Calculations on a surface Ga atom (bonded to 3 N, and to N of the adsorbate; 0.1 Å above the adsorbate-free surface's top heavy atom) beside the adsorbed product of the step SiMe3(NMe2) → SiMe3* + NMe2* on GaN(10-10) (clean surface) (1.01 nm⁻² coverage) with PBEsol ΔSCF on r2SCAN+rVV10 geometries (remark: its lab check passed, but had no case like this; its calibration, in a metal, may not carry over; the product may have lower forms) yield a core-level Ga 2p3/2 binding energy (from the vacuum level of the adsorbate-free surface, calibrated to one measured line) of 1121.63 eV.
With HSE06 ΔSCF on r2SCAN+rVV10 geometries, we obtain for a surface Ga atom (bonded to 5 O; 4.4 Å below the adsorbate-free surface's top heavy atom) beside intact adsorbed TiCl4 on amorphous InGaZnO$_{4}$ surface at a coverage of 6.9 OH per nm² (0.86 nm⁻² coverage) (remark: its lab check passed, but had no case like this; one small patch, and a learned potential made the glass; the surface is metastable, as it has a lower form; its calibration, in a metal, may not carry over; a bond of the surface opens) a core-level Ga 2p3/2 binding energy (from the vacuum level of the adsorbate-free surface, calibrated to one measured line) of 1122.28 eV.